First-principles data

DFT-r2SCAN predicts that a Zn atom (bonded to 4 O; 3.47 Å from the defect) at an O vacancy (charge 0; the missing O was bonded to 1 Ga and 2 Zn; nearest metals Zn at 1.4 Å, Zn at 1.6 Å, Ga at 1.6 Å, Zn at 3.5 Å and Ga at 3.6 Å) in reduced-density amorphous InGaZnO<sub>4</sub> (ρ = 5.24 g cm⁻³) (remark: not checked against measurements; a learned potential made the glass; with the core hole its sign may differ) has an initial-state Zn 1s core-level shift (CLS) from the mean Zn binding energy in the defect-free film of -0.20 eV and an initial-state Zn 1s core-level shift (CLS) from the same atom's binding energy in the pristine structure of 0.10 eV.